HSE06 predicts that CsBaF3 (Pnma) has a cell volume per atom of 25 Å3/atom.
r²SCAN+U gives NiSiF6 (R-3, No. 148) a cell volume per atom of 11 Å3/atom.